{"compound": "CoPd2", "space_group": "I4/mmm", "system": "(001) surface, 11.1 Å film", "method": "r2SCAN+rVV10", "work function [eV]": 4.77}
{"compound": "hexagonal La2RuIr3(10-10) surface", "space_group": "No. 194", "system": "14.1 Å film", "method": "optPBE-vdW", "work function [eV]": 3.03}
{"compound": "hexagonal ScInAl(11-20) surface", "space_group": "No. 187", "system": "9.3 Å film", "method": "N12-SX", "remark": "doubtful", "work function [eV]": 4.00}
{"compound": "Y8RuCu2", "system": "(110) film, about 10 Å thick (on the ordered crystal's own axes)", "method": "GGA-PBEsol", "work function [eV]": 3.03}
{"compound": "orthorhombic TaWMo2(010) surface", "space_group": "No. 71", "system": "4.5 Å film", "method": "GGA-PBEsol", "work function [eV]": 4.61}
{"compound": "AuCu3Sn2Bi2", "space_group": "P3m1", "system": "(11-20) surface, 10.7 Å film", "method": "r²SCAN", "work function [eV]": 4.38}
{"compound": "ζ-V4C3(11-20) surface", "system": "5.8 Å film", "method": "N12", "work function [eV]": 3.59}
{"compound": "monoclinic Rh2CuAl8(010) surface", "space_group": "No. 12", "system": "20.4 Å film", "method": "r²SCAN", "work function [eV]": 4.40}
{"compound": "PdIn2", "system": "(111) surface slab, about 7 Å thick", "method": "GGA-PBEsol", "work function [eV]": 4.18}
{"compound": "cubic Sc2PdAg(110) surface", "space_group": "No. 225", "system": "7.0 Å film", "method": "HSE", "work function [eV]": 3.49}
{"compound": "hexagonal AuBi(10-10) surface", "space_group": "No. 194", "system": "4.0 Å film", "method": "GGA-PBEsol", "remark": "doubtful", "work function [eV]": 3.66}
{"compound": "Sc4Ru3Si", "system": "(110) surface slab, about 9 Å thick (on the ordered crystal's own axes), with Os for the outermost Ru", "method": "HSE03", "work function [eV]": 4.22}